Computed values

zirconium at the coincidence-lattice interface of rhodium (111) with the titanium-terminated (111) face of TiN, substituting on the most compressed Rh site, one solute atom per 1.00 nm², matched at 16:13 surface cells, rotated by 13.9°, TiN strained by -0.4% and -0.4% | r²SCAN (remark: not checked against measurements; an idealized interface, with no sites tried inside the TiN) | segregation energy from substitutional solution in bulk rhodium (negative when the solute is bound): 0.29 eV
Ag solute at the Σ3 (112)[11̄0] STGB in fcc Rh, substituting for Rh 1.4 Å from the boundary plane, one solute atom per 0.71 nm² | r²SCAN (remark: this method missed its lab check) | segregation energy from substitutional solution in bulk rhodium (negative when the solute is bound): -0.03 eV